First-principles data

[GGA-PBEsol] ZnInGaO4 (IGZO) (R3m), B_i, ordered host, defect in charge state +3: shortest B–In interatomic distance = 2.50 Å, radial force constant of the shortest B–In pair = 5.6 eV/Å²